First-principles data

At the PBEsol level, a neutral Au-on-Ge antisite defect (Au_Ge) (next to 2 Au and 1 Ge) in Ba4Au5Ge3 in No. 8 (36-atom cell, chemical potentials of the pure elements) shows a formation energy of 0.31 eV.
According to PBEsol, neutral H in an interstitial position (H_i) in In6ReO12 in No. 148 (38-atom cell, chemical potentials of the pure elements) has a formation energy of 0.05 eV.
According to PET-OMat-S (machine-learned potential), a neutral Si-on-Co antisite defect (Si_Co) (next to 1 Al and 7 Si) in Co3AlSi5 in No. 2 (36-atom cell, chemical potentials of the pure elements) has a formation energy of 1.54 eV.
At the PBEsol level, the neutral Y self-interstitial (Y_i) in Y6UO12 in No. 148 (38-atom cell, chemical potentials of the pure elements) shows a formation energy of 0.89 eV.